{"compound": "LuScPBi", "space_group": "P2/m, #10", "system": "1/1 SL", "method": "revPBE", "remark": "doubtful: it includes the strain energy of another functional's geometry", "heat of formation [eV per atom]": -1.03}
{"compound": "FePtNi2", "space_group": "Pmm2", "method": "DFT-PBEsol", "density ρ [g/cc]": 12.81, "mean nearest-neighbour distance [angstrom]": 2.501, "a [angstrom]": 3.606, "lattice parameter b [angstrom]": 3.660, "cell length c [angstrom]": 7.236, "mean interatomic distance between platinum and its 12 nearest neighbouring atoms [angstrom]": 2.602}
{"compound": "InS", "system": "2D slab, 180°-twisted bilayer, S-on-S stacking", "method": "PBE+D3(BJ)", "computed energy gap [eV]": 1.57}
{"compound": "CdSnNP", "space_group": "P3m1, #156", "method": "DFT-PBEsol", "volume [Å³/atom]": 19.8}
{"compound": "HfTiSi2C4", "space_group": "P3m1", "system": "1 + 1 superlattice", "method": "MACE-MPA-0+D3(BJ) (machine-learned potential)", "highest Gamma-point phonon wavenumber of the calculated cell [cm⁻¹]": 705.4}
{"compound": "MoWGe2Si2", "space_group": "Cmmm, #65", "system": "1/1 SL", "method": "rSCAN", "D(E) averaged from about 0.4 eV below to about 0.4 eV above EF [states/eV per atom]": 0.156}
{"compound": "YIrAl", "space_group": "Imma, #74", "method": "DFT-PBE", "volume [Å³/atom]": 18.5}
{"compound": "LaBiTe2F2", "space_group": "P3m1, #156", "system": "1/1 SL", "method": "rSCAN", "harmonic mean of the directional hole effective masses [m0]": 0.978}
{"compound": "AgIn", "space_group": "C2/m, #12", "method": "PBE+D3(BJ)", "heat of formation [eV per atom]": 0.02}
{"compound": "Pb5SnS6", "space_group": "C2/m, #12", "method": "DFT-HSE06", "computed energy gap [eV]": 0.67}
{"compound": "SnSTe", "system": "2D slab, bilayer, parallel stacking, Te over Te", "method": "optB86b-vdW", "remark": "doubtful", "workfunction [eV]": 5.66}
{"compound": "SiGe", "space_group": "Pmma", "system": "4 + 4 superlattice", "method": "GFN1-xTB (tight binding)", "computed energy gap [eV]": 0.26, "lab value": "Si0.5Ge0.5 (alloy, amorphous): optical gap 1.45 eV (film, hydrogenated a-Si,Ge:H, about 50 at.% Ge, glow discharge, Tauc plot)"}
{"compound": "GeBi2SeTe3", "system": "2D slab, 2L, parallel, top-layer Te over bottom-layer Se", "method": "rev-vdW-DF2", "remark": "doubtful", "workfunction [eV]": 4.46}
{"compound": "BiSbSe3", "system": "2D slab", "method": "HSE06+D3(BJ)", "computed energy gap [eV]": 1.21}
{"compound": "MoSTe", "system": "2D slab", "method": "DFT-r2SCAN", "remark": "doubtful", "ionization potential [eV]": 4.57}
{"compound": "CoRhNi2Cu2", "space_group": "Pmm2, #25", "system": "1/1 SL", "method": "DFT-r2SCAN", "net magnetization [μ_B/atom]": 0.70}
{"compound": "Ti2Te2P", "system": "2D slab, double layer, interlayer rotation 180°, Te at the P top site", "method": "DFT (LDA)", "D(E) averaged from about 0.2 eV below to about 0.2 eV above EF [states/eV per atom]": 0.475}
{"compound": "CoNi2Cu", "space_group": "P3m1, #156", "method": "DFT-PBE", "remark": "doubtful: it includes the strain energy of another functional's geometry", "heat of formation [eV per atom]": 0.07}
{"compound": "MoS2", "system": "2D slab", "method": "MS2", "electron affinity [eV]": 4.33}
{"compound": "BiSbSTe2", "system": "sheet, two layers, turned 180°, Te over Te", "method": "DFT-HSE06", "remark": "doubtful", "ionization potential [eV]": 6.34}
{"compound": "Bi2Se2Te", "system": "2D slab, bilayer, parallel stacking, Se over Se", "method": "PBE0@PBE", "computed lowest direct bandgap [eV]": 2.160}
{"compound": "NbSeTe", "system": "2D slab, double layer, interlayer rotation 180°, Se at the Te top site", "method": "PBE+D3(BJ)", "a [angstrom]": 3.527, "mean nearest-neighbour distance [angstrom]": 2.657, "thickness d from the bottommost to the topmost atom [angstrom]": 10.57, "interlayer separation d (center to center) [angstrom]": 7.051}
{"compound": "SbGaSe2S", "system": "2D slab, bilayer, parallel stacking, Se over Se", "method": "r2SCAN+rVV10", "remark": "doubtful", "ionization potential [eV]": 5.38}
{"compound": "GeSb2Se4", "system": "sheet, two layers, parallel, Se over Ge", "method": "rSCAN", "computed energy gap [eV]": 0.00}